First-principles data

Compound  Space group  Case  Method  Result
In2 P1 Sb1  #156  tellurium atom occupying a phosphorus lattice site, 1 in 9  BEEF-vdW  density of states within about 0.4 eV of the Fermi level 0.158 states/eV per atom
Ge1 Ni1 Zr1  #62  -  DFT-r2SCAN  density of states within about 0.4 eV of the Fermi level 0.431 states/eV per atom
L10 AuCu  P4/mmm  -  DFT-PBEsol  density of states within about 0.4 eV of the Fermi level 0.280 states/eV per atom
Au1 Bi1 In1 Ni3  #156  -  DFT-PBEsol  density of states within about 0.4 eV of the Fermi level 0.567 states/eV per atom
Co3 Fe1 Mn1 Ni2 Pd1  #2  -  DFT-r2SCAN  density of states within about 0.4 eV of the Fermi level 0.654 states/eV per atom; spin polarisation near the Fermi level -56.73 %; largest spin moment on one atom 3.655 μB; energy of mixing from MnFeCo3Ni3 and MnFeCo3Pd3 in the C2/m structure 28.64 meV/atom
Sc5SiS4  I4/m  Ga substituting for Si, 1 in 4  DFT-HSE06  density of states within about 0.4 eV of the Fermi level 0.328 states/eV per atom
Ca1 Co4 La1 P4  #123  neutral boron in an interstitial position, 40-atom cell  DFT-PBEsol  density of states within about 0.4 eV of the Fermi level 0.669 states/eV per atom; spin polarisation near the Fermi level 11.07 %; net spin moment of the cell 7.268 μB; largest spin moment on one atom 0.474 μB
Co5 Nb1 Ru1 W1  #25  neutral tungsten vacancy, 32-atom cell  SOGGA11  density of states within about 0.4 eV of the Fermi level 1.298 states/eV per atom
Pt1 Sr2 Zn7  #21  aluminum atom occupying a zinc lattice site (site 4 of 5), 1 in 21  DFT-HSE06  density of states within about 0.4 eV of the Fermi level 0.384 states/eV per atom
Au1 Sr4 Zn3  #25  neutral zinc vacancy (site 3 of 3), 32-atom cell  DFT-PBEsol  density of states within about 0.4 eV of the Fermi level 0.797 states/eV per atom
Fe6 Sc1 Sn6  #191  zinc atom occupying a tin lattice site (site 3 of 3), 1 in 18  DFT-PBEsol  density of states within about 0.4 eV of the Fermi level 0.832 states/eV per atom; spin polarisation near the Fermi level -28.07 %; net spin moment of the cell 34.54 μB; largest spin moment on one atom 2.107 μB
Mo7 N8 W1  #12  -  DFT-PBEsol  density of states within about 0.4 eV of the Fermi level 0.391 states/eV per atom; highest zone-centre vibration of the computed cell 615.6 cm⁻¹; energy of mixing from MoN and WN in the P63/mmc structure 5.793 meV/atom
Pd2AgSe4  Fd-3m  neutral Se vacancy, 56-atom cell  optB86b-vdW  density of states within about 0.4 eV of the Fermi level 0.489 states/eV per atom
C4 Sc2 Zr3  #12  hafnium atom occupying a zirconium lattice site (6-fold site), 1 in 9  r²SCAN+SOC  density of states within about 0.4 eV of the Fermi level 0.354 states/eV per atom
Cd3SbBr3  Pm-3m  -  DFT (LDA)  density of states within about 0.4 eV of the Fermi level 0.214 states/eV per atom
ZrNiBi  F-43m  -  DFT-PBEsol  density of states within about 0.4 eV of the Fermi level 0.663 states/eV per atom
Hf4 In2 N7 Sc1  #12  lead atom occupying an indium lattice site, 1 in 4  vdW-DF2  density of states within about 0.4 eV of the Fermi level 0.198 states/eV per atom
Ca1 Mg26 Ru9 Sc18  #123  -  r²SCAN+D3(BJ)-ATM  density of states within about 0.4 eV of the Fermi level 0.424 states/eV per atom
LaAu2AgAl2  P-3m1  neutral Ag vacancy, 24-atom cell  HSE12  density of states within about 0.4 eV of the Fermi level 0.401 states/eV per atom
Ca2LaCu4Si4  Immm  neutral Cu vacancy (4-fold site), 33-atom cell  HISS  density of states within about 0.4 eV of the Fermi level 0.337 states/eV per atom
Mg1 Ni2 Sc3  #123  calcium atom occupying a magnesium lattice site, 11.1% Ca  HISS  density of states within about 0.4 eV of the Fermi level 0.461 states/eV per atom
Ag4SnBi  F-43m  Sb substituting for Bi, 1 in 4  DFT-PBEsol  density of states within about 0.4 eV of the Fermi level 0.320 states/eV per atom
Ta1 Zn7  #225  neutral oxygen in an interstitial position, 32-atom cell  OFR2  density of states within about 0.4 eV of the Fermi level 0.359 states/eV per atom
As3 La4 Se1  #13  neutral arsenic vacancy (site 2 of 3), 32-atom cell  DFT-r2SCAN  density of states within about 0.4 eV of the Fermi level 0.374 states/eV per atom